At the r²SCAN+rVV10, for the best-conducting or the mean polarisation level, Sc₄O (space group I4₁/amd, #141) (remark: above a zero of ε1 at 0.19 eV that is too damped to count) shows a ħω_p of the lowest plasmon (most conductive polarisation or polarisation average) of 8.84 eV.
According to r²SCAN+rVV10, for the best-conducting or the mean polarisation, LiSr₃In (space group Cmcm, #63) (remark: above a zero of ε1 at 0.85 eV that is too damped to count) has a ħω_p of the lowest plasmon (most conductive polarisation or polarisation average) of 9.17 eV.
According to r²SCAN, for the best-conducting or the mean polarisation, ullmannite-type NiSbSe (remark: above a zero of ε1 at 0.29 eV that is too damped to count) has a ħω_p of the lowest plasmon (most conductive polarisation or polarisation average) of 19.16 eV.
According to r²SCAN, for the best-conducting or the mean polarisation, TiTaMo (space group I4mm, #107) (remark: above a zero of ε1 at 1.42 eV that is too damped to count) has a ħω_p of the lowest plasmon (most conductive polarisation or polarisation average) of 14.36 eV.